Calculated properties

La2Ir3CuAl4 (space group C222, No. 21), substitutional Ga on the Al site (site 2 of 3), 1/12 substitution
functional: PBEsol
substitution energy: 0.24 eV

Rh4Pd, thin (001)-oriented layer, ~14 Å thick ({110} of the parent cubic lattice), outermost Rh replaced by Ir
functional: r2SCAN
work function: 5.22 eV

AgZnVO4 (space group I-4, No. 82), (100) facet, 12.6 Å thin film
functional: PBEsol+U
ionization energy: 6.73 eV

Cu3Sn (space group Pm-3m), (111) surface, 8.8 Å film
functional: rMS-RPBEl
remark: doubtful: it includes the strain energy of another functional's geometry
surface energy: 0.77 J/m2

orthorhombic CaZrO3, substitutional Ti on the Ca site, 1/8 substitution
functional: PBEsol
computed widest gap near the Fermi level: 3.431 eV
computed gap between filled and empty levels: 0.000 eV

Co2Ni3Cu (space group P-3m1), (0001) surface, 18.2 Å film
functional: r2SCAN+rVV10
remark: doubtful: it includes the strain energy of another functional's geometry
surface energy: 2.24 J/m2

ordered Zr0.25Ti0.75N (space group I4/mmm, No. 139), (100) facet, 4.3 Å thin film
functional: EV93
remark: doubtful
density of states within about 0.2 eV of the Fermi level: 0.549 states/eV per atom

MnFe3PtNi3 (space group P4mm, No. 99), (110) facet, 3.7 Å thin film
functional: PBEsol
density of states within about 0.2 eV of the Fermi level: 1.034 states/eV per atom
largest spin moment on one atom: 3.684 μB

D0c Pt3Al
functional: PBEsol
density of states within about 0.4 eV of the Fermi level: 0.518 states/eV per atom

ordered BeHg0.5Zn0.5S2 (space group Cm, No. 8)
functional: PBEsol
hole mass (harmonic mean over directions): 0.480 m_e
shear modulus (Hill average): 35.25 GPa
Young's modulus (Hill average): 91.93 GPa
Poisson's ratio (Hill average): 0.304
longitudinal speed of sound in a polycrystal: 5.121 km/s

CrW5Os2S8 (space group P1, No. 1)
functional: HSE06
volume: 15.7 Å³/atom

Mo4SeS2Te5 (space group Cm)
functional: r2SCAN+rVV10
volume: 23.2 Å³/atom

VP (space group I41md, No. 109), (110) facet, 13.3 Å thin film
functional: r2SCAN
work function: 4.21 eV

FePt2Ni (space group I-4m2, No. 119), (100) facet, 7.4 Å thin film
functional: PBEsol
net moment: 1.13 μB/atom

CuMoO4-III (space group P-1), (100) surface, 9.3 Å film
functional: r2SCAN
remark: not the ground state
computed band gap: 0.35 eV

K2CuO2, thin (110)-oriented layer, thickness: approx. 11 Å, indexing: ordered cell
functional: HSE06
net moment: 0.20 μB/atom